{"formula": "TiNbV4", "sg": "F-43m", "xc": "BLYP", "density of states within about 0.4 eV of the Fermi level [states/eV per atom]": 1.569}